First-principles data

Mg$_{2}$MnTiO$_{5}$ [Ima2, no. 46] / derived from Berry phases for the Born charges (r2SCAN+U) / maximum principal value of the titanium Born effective charge tensor: 5.89 e
CrTi$_{2}$O$_{5}$ [P$\bar{1}$, no. 2] / derived from Berry phases for the Born charges (r2SCAN+U) / maximum principal value of the titanium Born effective charge tensor: 5.39 e